First-principles data

formula; space group; system; theory; remark; average initial-state O 1s core-level shift (CLS, binding-energy scale) from pristine bulk for 2 atoms in the shell 2.1 Å from the defect center, lower in value of the shell's 2 environments [eV]; O 1s BE(defective) − BE(pristine), initial state only, 4-atom mean for the higher-valued of 2 kinds of site at 2.1 Å from the defect centre [eV]; initial-state E_B(defective) − E_B(pristine) for O 1s, averaged over 2 atoms 3.4 Å from the defect center [eV]
InGaZnO4; P2/m; Sn substitutional on In (Sn_In), row-ordered Ga/Zn, charge state +1, at the In site coordinated by 6 O (2.17–2.23 Å); r²SCAN; such values missed their lab check; 0.64; 0.69; 0.28